Simulation summary

[DFT (LDA)] a bilayer of α-In2Se3-type Al2Se3 (fourfold side up) on α-In2Se3-type Al2Se3 (fourfold side down) in AbBcA AbCcA stacking, sites lettered from the bottom, anions in capitals (remark: not checked against measurements): energy above the AbBcA BcAaB stacking = 62.02 meV per unit cell, vdW gap d_vdW (atomic plane to atomic plane) = 3.831 Å